{"formula": "TiRhZn", "sg": "C2/c, #15", "xc": "r2SCAN meta-GGA", "remark": "without LO-TO splitting", "top zone-centre optical mode [cm-1]": 286}